1. Au7Ag2In2 [C2/m, monoclinic], -0.5% uniaxial strain along [001]: MACE-MPA-0 (machine-learned potential) volume 20.0 A^3/atom